Computed values

Crystal	Symmetry	Functional	Result
BaO₄Pu₂	Fd3̄m, cubic	r2SCAN+U	nearest neighbours (Pu–O) 2.38 Å; nearest neighbours (Ba–O) 2.58 Å
B₂GaLa₂Rh₅	P4/mbm, tetragonal	DFT (r2SCAN)	nearest neighbours (Rh–B) 2.26 Å; nearest neighbours (La–B) 2.78 Å; nearest neighbours (Rh–Ga) 2.79 Å
K₂O₄Rb₂Rh	C2/m, monoclinic	DFT (r2SCAN)	nearest neighbours (Rh–O) 1.91 Å; nearest neighbours (K–O) 2.73 Å; nearest neighbours (Rb–O) 2.78 Å
Sr3In2O5Br2	I4/mmm	r2SCAN+rVV10	nearest neighbours (In–O) 2.06 Å; nearest neighbours (Sr–O) 2.57 Å; nearest neighbours (In–Br) 3.07 Å
CdKNaO₂	C2/m, monoclinic	DFT (r2SCAN)	nearest neighbours (Cd–O) 2.07 Å; nearest neighbours (Na–O) 2.26 Å; nearest neighbours (K–O) 2.70 Å
Pd₂PtTi	P4/mmm, tetragonal	DFT (r2SCAN)	nearest neighbours (Pd–Pd) 2.74 Å; nearest neighbours (Ti–Pt) 2.74 Å
B₁₄MgV	Imma, orthorhombic	DFT (r2SCAN)	nearest neighbours (B–B) 1.71 Å; nearest neighbours (V–B) 2.16 Å; nearest neighbours (Mg–B) 2.39 Å
MnNa₂NiO₄	P2/m, monoclinic	r2SCAN+U	nearest neighbours (Mn–O) 1.91 Å; nearest neighbours (Ni–O) 2.05 Å; nearest neighbours (Na–O) 2.27 Å
CuMg₄Pd	I422, tetragonal	DFT (r2SCAN)	nearest neighbours (Pd–Cu) 2.69 Å; nearest neighbours (Mg–Pd) 2.72 Å
CsCaHCl2	P4/mmm	r2SCAN+rVV10	nearest neighbours (Ca–H) 2.23 Å; nearest neighbours (Ca–Cl) 2.74 Å; nearest neighbours (Cs–Cl) 3.54 Å
Ba6NiPt	P-31c	DFT (r2SCAN)	nearest neighbours (Ba–Ni) 3.15 Å; nearest neighbours (Ba–Pt) 3.16 Å
TiMoPt2	P4/mmm	DFT (r2SCAN)	nearest neighbours (Pt–Pt) 2.74 Å; nearest neighbours (Ti–Mo) 2.74 Å
Fe₃O₁₆P₄Sb	Pm, monoclinic	r2SCAN+U	nearest neighbours (P–O) 1.50 Å; nearest neighbours (Fe–O) 1.91 Å; nearest neighbours (Sb–O) 2.07 Å
H₄InRb	I4₁/a, tetragonal	DFT (r2SCAN)	nearest neighbours (In–H) 1.77 Å; nearest neighbours (Rb–H) 2.89 Å
Ba₃CrS₅	P6₃/mcm, hexagonal	DFT (r2SCAN)	nearest neighbours (Cr–S) 2.47 Å; nearest neighbours (Ba–S) 3.05 Å; nearest neighbours (S–S) 3.05 Å
Y4AuTe	Pnma	DFT (r2SCAN)	nearest neighbours (Y–Au) 2.93 Å; nearest neighbours (Y–Te) 3.17 Å
BiTi2TaO8	C2/m	DFT (r2SCAN)	nearest neighbours (Ti–O) 1.80 Å; nearest neighbours (Ta–O) 1.97 Å; nearest neighbours (Bi–O) 2.32 Å
CoInSb	F4̄3m, cubic	DFT (r2SCAN)	nearest neighbours (Co–In) 2.67 Å; nearest neighbours (Co–Sb) 2.67 Å
Cl₃KNaTl	P2₁/m, monoclinic	r2SCAN+rVV10	nearest neighbours (Na–Cl) 2.63 Å; nearest neighbours (Tl–Cl) 2.85 Å; nearest neighbours (K–Cl) 3.11 Å
BaPbS₄Sr₂	Imma, orthorhombic	r2SCAN+rVV10	nearest neighbours (Sr–S) 2.99 Å; nearest neighbours (Pb–S) 3.06 Å; nearest neighbours (Ba–S) 3.11 Å
LiAgBr4	C2/c	r2SCAN+rVV10	nearest neighbours (Ag–Br) 2.47 Å; nearest neighbours (Li–Br) 2.57 Å
C₁₈H₁₆Br₂N₄	P2₁/c, monoclinic	r2SCAN+rVV10	nearest neighbours (C–H) 1.08 Å; nearest neighbours (C–N) 1.29 Å; nearest neighbours (C–C) 1.38 Å; nearest neighbours (C–Br) 1.90 Å
IrMgNaO₄	Imma, orthorhombic	DFT (r2SCAN)	nearest neighbours (Ir–O) 1.91 Å; nearest neighbours (Mg–O) 2.09 Å; nearest neighbours (Na–O) 2.18 Å
C15 NaPt₂	Fd3̄m, cubic	DFT (r2SCAN)	nearest neighbours (Pt–Pt) 2.65 Å; nearest neighbours (Na–Pt) 3.11 Å
Cr3NbS8	R-3m	DFT (r2SCAN)	nearest neighbours (Cr–S) 2.37 Å; nearest neighbours (Nb–S) 2.44 Å
Co₃RhSc₄	Pmmm, orthorhombic	DFT (r2SCAN)	nearest neighbours (Sc–Co) 2.71 Å; nearest neighbours (Sc–Rh) 2.74 Å
Ga₃Pd₄ScSr₂	P4̄m2, tetragonal	DFT (r2SCAN)	nearest neighbours (Pd–Ga) 2.53 Å; nearest neighbours (Sc–Pd) 2.69 Å; nearest neighbours (Sr–Ga) 3.31 Å
HInO₅PRb	P4₃2₁2, tetragonal	DFT (r2SCAN)	nearest neighbours (H–O) 0.97 Å; nearest neighbours (P–O) 1.54 Å; nearest neighbours (In–O) 2.13 Å; nearest neighbours (Rb–O) 2.77 Å
Ti2NiIn	P4/mmm	DFT (r2SCAN)	nearest neighbours (Ti–Ni) 2.61 Å; nearest neighbours (In–In) 2.89 Å
CeSe₃Tl₃	P2₁/m, monoclinic	r2SCAN+rVV10	nearest neighbours (Ce–Se) 2.93 Å; nearest neighbours (Tl–Se) 3.02 Å
C₁₃H₁₃FN₂OS	P1̄, triclinic	r2SCAN+rVV10	nearest neighbours (H–N) 1.02 Å; nearest neighbours (C–H) 1.08 Å; nearest neighbours (C–O) 1.24 Å; nearest neighbours (C–N) 1.33 Å; nearest neighbours (C–F) 1.35 Å; nearest neighbours (C–C) 1.37 Å
PtRhY₂	Fm3̄m, cubic	DFT (r2SCAN)	nearest neighbours (Y–Pt) 2.99 Å; nearest neighbours (Y–Rh) 2.99 Å